Simulation summary

At the Boltzmann equation in r2SCAN level, CaFe2O4-type BaHo2O4 (temperature: 300) shows an average lattice thermal conductivity at 300 K (r2SCAN) of 6.15 W m⁻¹ K⁻¹, a lattice contribution to the thermal conductivity along the least conducting axis at 300 K, calculated by solving the BTE with the r²SCAN functional of 3.91 W m⁻¹ K⁻¹, a ratio of largest to smallest principal lattice thermal conductivity at 300 K from the phonon Boltzmann equation at the r²SCAN level of 2.47, a r2SCAN average phonon linewidth-to-frequency ratio at 300 K of 2.2 % and a coherence fraction κ_C/(κ_P + κ_C) at 300 K from r2SCAN BTE calculations of 6 %.
According to Boltzmann equation in r2SCAN, Sr3GaN3 [P63/m] has an average lattice thermal conductivity at 300 K (r2SCAN) of 5.2 W m⁻¹ K⁻¹.